First-principles data

At the B2GP-PLYP-D3(BJ)//ωB97X-D3(BJ) level, the gas-phase dissociative electron attachment e⁻ + CCl → C + Cl⁻ (remark: not checked against measurements) shows a thermochemical threshold energy at 0 K of 0.52 eV.
At the B2GP-PLYP-D3(BJ)//ωB97X-D3(BJ) level, the gas-phase dissociative electron attachment e⁻ + Si(tBu)Cl3 → SiCl3⁻ + tBu (remark: not checked against measurements) shows a thermochemical threshold energy at 0 K of 0.79 eV.
According to B2GP-PLYP-D3(BJ)//ωB97X-D3(BJ), the gas-phase ion-pair formation e⁻ + AlCpH2 → AlH2⁺ + Cp⁻ + e⁻ (remark: not checked against measurements) has a thermochemical threshold energy at 0 K of 8.60 eV.
At the B2GP-PLYP-D3(BJ)//ωB97X-D3(BJ) level, the gas-phase dissociative ionization e⁻ + Hdmae → (CH3)2NCH2CH2 + OH⁺ + 2 e⁻ (parent molecule: 2-dimethylaminoethanol) (remark: this method's mean absolute error is over its lab check's limit) shows a thermochemical threshold energy at 0 K of 16.90 eV.
At the PBE0-D3(BJ)//ωB97X-D3(BJ) level, the gas-phase dissociative electron attachment e⁻ + MoCpCl(CO)2 → MoCpCl(CO)⁻ + CO (remark: not checked against measurements; a ground state's spin is unsure) shows a thermochemical threshold energy at 0 K of 0.14 eV.
According to ωB97M-V//ωB97X-D3(BJ), the gas-phase dissociative ionization e⁻ + GeCl3(NCO) → GeCl2(NCO) + Cl⁺ + 2 e⁻ (remark: not checked against measurements) has a thermochemical threshold energy at 0 K of 16.84 eV.
At the CCSD(T)//ωB97X-D3(BJ) level, the gas-phase electron-impact dissociative ionization TeO2(OH)2 + e⁻ → TeO2(OH)⁺ (rearranged) + OH + 2e⁻ (remark: not checked against measurements) shows a thermochemical threshold energy at 0 K of 12.29 eV.
According to ωB97M-V//ωB97X-D3(BJ), the gas-phase dissociative ionization e⁻ + IrCp(CO)(PMe3) → Ir(CO)(PMe3)⁺ + Cp + 2 e⁻ (remark: not checked against measurements) has a thermochemical threshold energy at 0 K of 10.76 eV.
According to CCSD(T)//ωB97X-D3(BJ), the gas-phase dissociative ionization e⁻ + ZnEt(NCO) → Zn(NCO) + C2H5⁺ + 2 e⁻ (remark: not checked against measurements) has a thermochemical threshold energy at 0 K of 11.29 eV.
At the CCSD(T)//ωB97X-D3(BJ) level, the polar dissociation of an isolated VOCl2 molecule to VOCl⁺ and Cl⁻ by electron impact (remark: not checked against measurements; some of this molecule's thresholds have a large triples correction) shows a thermochemical threshold energy at 0 K of 9.38 eV.
At the B2GP-PLYP-D3(BJ)//ωB97X-D3(BJ) level, the gas-phase ion-pair formation e⁻ + RhCp(SMe2) → RhCp⁻ + Me2S⁺ + e⁻ (remark: not checked against measurements; a ground state's spin is unsure) shows a thermochemical threshold energy at 0 K of 9.34 eV.
According to ωB97M-V//ωB97X-D3(BJ), the gas-phase ion-pair formation e⁻ + RuBr2(CO)4 → RuBr(CO)4⁺ + Br⁻ + e⁻ (remark: not checked against measurements) has a thermochemical threshold energy at 0 K of 6.93 eV.
According to r²SCAN-D4//ωB97X-D3(BJ), electron-impact cracking of TeCl(NCO) gas to TeCl⁺ + NCO + 2e⁻ (remark: not checked against measurements) has a thermochemical threshold energy at 0 K of 11.17 eV.
According to B2GP-PLYP-D3(BJ)//ωB97X-D3(BJ), dissociative electron capture by gaseous MoFCl to give MoCl + F⁻ (remark: not checked against measurements) has a thermochemical threshold energy at 0 K of 1.75 eV.
At the ωB97M-V//ωB97X-D3(BJ) level, the gas-phase dissociative ionization e⁻ + dmbd → CH3C(CH2)C(CH2)2⁺ + H + 2 e⁻ (parent molecule: 2,3-dimethyl-1,3-butadiene) shows a thermochemical threshold energy at 0 K of 11.56 eV.
According to CCSD(T)//ωB97X-D3(BJ), the gas-phase dissociative ionization e⁻ + PH2(NEtMe) → PH(NEtMe) + H⁺ + 2 e⁻ (remark: not checked against measurements) has a thermochemical threshold energy at 0 K of 16.73 eV.
According to B2GP-PLYP-D3(BJ)//ωB97X-D3(BJ), the EI fragmentation of gaseous Co(NH2) to Co⁺ (Co(NH2) + e⁻ → Co⁺ + NH2 + 2e⁻) (remark: not checked against measurements) has a thermochemical threshold energy at 0 K of 9.72 eV.
At the ωB97M-V//ωB97X-D3(BJ) level, the dipolar dissociation (DD) channel e⁻ + SnCl(OH)2 → [OH]⁻ + [SnCl(OH)]⁺ + e⁻ (gas phase) (remark: not checked against measurements) shows a thermochemical threshold energy at 0 K of 9.82 eV.
At the B2GP-PLYP-D3(BJ)//ωB97X-D3(BJ) level, the gas-phase dissociative ionization e⁻ + ZrCp(OH)2 → Zr(OH)2 + Cp⁺ + 2 e⁻ (remark: not checked against measurements; a ground state's spin is unsure) shows a thermochemical threshold energy at 0 K of 12.94 eV.
At the ωB97M-V//ωB97X-D3(BJ) level, electron-impact cracking of RhO(OH)2 gas to RhO(OH)⁺ + OH + 2e⁻ (remark: not checked against measurements) shows a thermochemical threshold energy at 0 K of 12.26 eV.
According to ωB97M-V//ωB97X-D3(BJ), the gas-phase dissociative electron attachment e⁻ + TeH(SMe) → Te(SMe) + H⁻ (remark: not checked against measurements) has a thermochemical threshold energy at 0 K of 1.77 eV.
According to CCSD(T)//ωB97X-D3(BJ), the polar dissociation of an isolated InCl2Br molecule to InCl2⁺ and Br⁻ by electron impact (remark: not checked against measurements) has a thermochemical threshold energy at 0 K of 8.05 eV.
At the CCSD(T)//ωB97X-D3(BJ) level, the gas-phase dissociative electron attachment e⁻ + Si(O)H(OH) → SiO(OH) + H⁻ (remark: not checked against measurements) shows a thermochemical threshold energy at 0 K of 3.04 eV.
At the PBE0-D3(BJ)//ωB97X-D3(BJ) level, the gas-phase dissociative ionization e⁻ + Sc(OMe)2 → Sc(OMe) + OCH3⁺ (rearranged) + 2 e⁻ (remark: not checked against measurements) shows a thermochemical threshold energy at 0 K of 11.95 eV.
At the B2GP-PLYP-D3(BJ)//ωB97X-D3(BJ) level, the gas-phase dissociative ionization e⁻ + ZnCl(Me-amd) → Zn(Me-amd)⁺ + Cl + 2 e⁻ (Me-amd: N,N'-dimethylacetamidinato) (remark: not checked against measurements) shows a thermochemical threshold energy at 0 K of 11.13 eV.
According to CCSD(T)//ωB97X-D3(BJ), the gas-phase dissociative electron attachment e⁻ + InCl(NEtMe) → In(NEtMe)⁻ + Cl (remark: not checked against measurements) has a thermochemical threshold energy at 0 K of 2.19 eV.
At the CCSD(T)//ωB97X-D3(BJ) level, the EI fragmentation of gaseous Co(SiH3) to Co⁺ (Co(SiH3) + e⁻ → Co⁺ + SiH3 + 2e⁻) (remark: not checked against measurements) shows a thermochemical threshold energy at 0 K of 9.97 eV.
According to B2GP-PLYP-D3(BJ)//ωB97X-D3(BJ), the gas-phase ion-pair formation e⁻ + 2-C5F8 → CF3CCCF2⁻ + CF3⁺ + e⁻ (parent molecule: octafluoro-2-pentyne) (remark: not checked against measurements) has a thermochemical threshold energy at 0 K of 10.44 eV.
At the r²SCAN-D4//ωB97X-D3(BJ) level, the gas-phase dissociative ionization e⁻ + HfMe → Hf⁺ + CH3 + 2 e⁻ (remark: not checked against measurements; an atom's spin-orbit lowering may be too small) shows a thermochemical threshold energy at 0 K of 9.44 eV.
At the ωB97M-V//ωB97X-D3(BJ) level, the gas-phase dissociative electron attachment e⁻ + BiOF → BiO⁻ + F (remark: not checked against measurements) shows a thermochemical threshold energy at 0 K of 2.62 eV.
According to PBE0-D3(BJ)//ωB97X-D3(BJ), the gas-phase dissociative ionization e⁻ + WFCl5 → WCl5 + F⁺ + 2 e⁻ (remark: not checked against measurements) has a thermochemical threshold energy at 0 K of 21.15 eV.
At the r²SCAN-D4//ωB97X-D3(BJ) level, the gas-phase dissociative ionization e⁻ + GaMe(NEt2) → Ga(NEt2)⁺ + CH3 + 2 e⁻ (remark: not checked against measurements) shows a thermochemical threshold energy at 0 K of 8.22 eV.